First-principles data

We ran DFT (r2SCAN) on tetragonal HoB2C2 [P4/mbm, no. 127] and found that its λ_dip (reflectance) is 440 nm and its reflectance at the dip minimum is 21 %.

We ran DFT (r2SCAN) on YbGa [Pm-3m] and found that its λ_dip (reflectance) is 600 nm and its reflectance at the dip minimum is 49 %.

We ran DFT (r2SCAN) on cubic YbPt2 [Fd-3m, no. 227] and found that its λ_dip (reflectance) is 480 nm and its reflectance at the dip minimum is 47 %.

We ran DFT (r2SCAN) on YMn3B2 [P6/mmm] and found that its λ_dip (reflectance) is 390 nm and its reflectance at the dip minimum is 39 %.

When cubic LiEuH3 [Pm-3m, no. 221] is calculated with DFT (r2SCAN), the λ_dip (reflectance) is 470 nm and the reflectance at the dip minimum is 13 %.

We ran DFT (r2SCAN) on hexagonal CaTaB4 [P6/mmm, no. 191] and found that its λ_dip (reflectance) is 450 nm and its reflectance at the dip minimum is 38 %.

We ran DFT (r2SCAN) on tetragonal Ba2SrCu2 [P4/mbm, no. 127] and found that its λ_dip (reflectance) is 430 nm and its reflectance at the dip minimum is 43 %.

When hexagonal LaAlBi2 [P6/mmm, no. 191] is calculated with r²SCAN+rVV10, the λ_dip (reflectance) is 500 nm and the reflectance at the dip minimum is 49 %.

We ran r²SCAN+rVV10 on BaAg2TeSe4 [I222] and found that its λ_dip (reflectance) is 500 nm and its reflectance at the dip minimum is 31 %.

We ran DFT (r2SCAN) on Sc6CoSn2 [P-62m] and found that its λ_dip (reflectance) is 410 nm and its reflectance at the dip minimum is 41 %.

We ran DFT (r2SCAN) on SrCuSn2 [Cmcm] and found that its λ_dip (reflectance) is 450 nm and its reflectance at the dip minimum is 45 %.

When La2Ni4CuSb3 [P-4m2] is calculated with DFT (r2SCAN), the λ_dip (reflectance) is 400 nm and the reflectance at the dip minimum is 35 %.

When tetragonal BaMgIn [P4/nmm, no. 129] is calculated with DFT (r2SCAN), the λ_dip (reflectance) is 480 nm and the reflectance at the dip minimum is 36 %.

When tetragonal DyScSb [P4/nmm, no. 129] is calculated with r²SCAN+rVV10, the λ_dip (reflectance) is 500 nm and the reflectance at the dip minimum is 35 %.

When hexagonal TiPdSn [P63/mmc, no. 194] is calculated with DFT (r2SCAN), the λ_dip (reflectance) is 430 nm and the reflectance at the dip minimum is 42 %.

We ran r²SCAN+rVV10 on orthorhombic Y2GeSb [Cmcm, no. 63] and found that its λ_dip (reflectance) is 740 nm and its reflectance at the dip minimum is 38 %.

When Y3CBi [Cmmm] is calculated with DFT (r2SCAN), the λ_dip (reflectance) is 520 nm and the reflectance at the dip minimum is 37 %.

When hexagonal Dy5Si3C [P63/mcm, no. 193] is calculated with DFT (r2SCAN), the λ_dip (reflectance) is 670 nm and the reflectance at the dip minimum is 41 %.

When tetragonal CoSn2 (cobalt distannide) [I4/mcm, no. 140] is calculated with DFT (r2SCAN), the λ_dip (reflectance) is 540 nm and the reflectance at the dip minimum is 50 %.

When hexagonal LaZnTl [P63/mmc, no. 194] is calculated with DFT (r2SCAN), the λ_dip (reflectance) is 400 nm and the reflectance at the dip minimum is 39 %.

When orthorhombic Pd6GaAl5 [Immm, no. 71] is calculated with DFT (r2SCAN), the λ_dip (reflectance) is 510 nm and the reflectance at the dip minimum is 25 %.

We ran DFT (r2SCAN) on rhombohedral ScTiNi2Sn2 [R3m, no. 160] and found that its λ_dip (reflectance) is 580 nm and its reflectance at the dip minimum is 46 %.

When orthorhombic BaPt3GaSi [Cmcm, no. 63] is calculated with DFT (r2SCAN), the λ_dip (reflectance) is 500 nm and the reflectance at the dip minimum is 38 %.

When cubic Sr12Au6In [Im-3, no. 204] is calculated with DFT (r2SCAN), the λ_dip (reflectance) is 430 nm and the reflectance at the dip minimum is 35 %.

When tetragonal DyZn12 [I4/mmm, no. 139] is calculated with DFT (r2SCAN), the λ_dip (reflectance) is 660 nm and the reflectance at the dip minimum is 60 %.

When hexagonal FeB4 (iron tetraboride) [P63/mmc, no. 194] is calculated with DFT (r2SCAN), the λ_dip (reflectance) is 410 nm and the reflectance at the dip minimum is 31 %.

We ran DFT (r2SCAN) on SrY2Ge2 [P4/mbm] and found that its λ_dip (reflectance) is 520 nm and its reflectance at the dip minimum is 44 %.

We ran r²SCAN+rVV10 on Ba3Au2Zn2Sb4 [P-3m1] and found that its λ_dip (reflectance) is 400 nm and its reflectance at the dip minimum is 39 %.

When rhombohedral Hf8C4N [R-3m, no. 166] is calculated with DFT (r2SCAN), the λ_dip (reflectance) is 540 nm and the reflectance at the dip minimum is 43 %.

When tetragonal LaIrPH [P4/nmm, no. 129] is calculated with DFT (r2SCAN), the λ_dip (reflectance) is 460 nm and the reflectance at the dip minimum is 41 %.

We ran DFT (r2SCAN) on monoclinic YSc3Hf2N6 [C2/m, no. 12] and found that its λ_dip (reflectance) is 560 nm and its reflectance at the dip minimum is 1 %.

We ran DFT (r2SCAN) on tetragonal YPd4Sn6 [I-42m, no. 121] and found that its λ_dip (reflectance) is 630 nm and its reflectance at the dip minimum is 54 %.